{"compound": "Cs2MgH4", "space_group": "#139", "system": "uniaxial strain ∥ [100]: +1.6%", "method": "DFT (PBEsol)", "lowest zone-center optical phonon frequency (negative if imaginary) [cm-1]": 61.80}